When the reaction Si2H6(g) + H* → Si2H5* + H2(g) (exchange with a surface group; the molecule's Si atom gives one of its own H atoms to the leaving group, and takes the surface's) at a surface Si atom on H-covered Si(111) (1.15 nm² cell) is calculated with HSE06-D3(BJ)//r²SCAN+rVV10 (remark: not checked against measurements), the energy change on reactant adsorption (adsorbed minus separated) is -0.33 eV, the reaction energy with reactants and products at infinite separation is -0.48 eV, the net energy change for adsorption plus surface reaction, starting from separated reactants and excluding product desorption is -0.53 eV and the desorption energy E_des of the gaseous product is 0.06 eV. When the etch step (*O)SiF3 + MeOH(g) → *OH + SiF3(OCH3)(g) (MeOH breaking the last Si-O back bond; once the site has reacted with 2 HF) on amorphous SiO2 surface with a coverage of 4.1 OH/nm² (Si site with initial Si-F bond lengths of 1.56, 1.57 and 1.57 Å and Si-O of 1.60 Å, cleavage of the 1.60 Å bond, 1.45 nm² surface cell) is calculated with HSE06-D3(BJ)//r²SCAN+rVV10 with a ωB97M-V cluster correction (remark: not checked against measurements; one patch of a glass that a learned potential made; one site of one small amorphous model; the surface is metastable, as it has a lower form), the energy change on adsorption of the intact reactant (negative if bound) is -0.73 eV, the ΔE_rxn with reactants and products at infinite separation is 0.32 eV and the energy of reaction from infinitely separated reactants to surface-bound products prior to desorption is -0.34 eV.